Simulation summary

[r2SCAN50] CdPRb (No. 194), using the KCdP cell parameters: calculated direct band gap = 3.458 eV